Calculated properties

amorphous InGaZnO<sub>4</sub> generated with a cooling rate of 270 K/ps, O atom (neighbours Ga at 1.86 Å (which has 5 O), In at 2.16 Å (6 O), In at 2.22 Å (5 O); 2.62 Å from the defect) at interstitial H (charge -1; as H on metal; nearest metals Zn at 1.6 Å, In at 2.1 Å, Ga at 2.3 Å, Ga at 2.9 Å and Ga at 3.0 Å) by DFT (r2SCAN) (remark: not checked against measurements; a learned potential made the glass; usually not the lowest form at this charge; without the cell's charged background, about 0.2 eV higher per unit of positive charge; with the core hole its sign may differ) -> initial-state O 1s binding-energy shift (relative to its element's mean in the defect-free film) -0.09 eV, initial-state O 1s binding-energy shift (relative to the same atom without the defect) -0.39 eV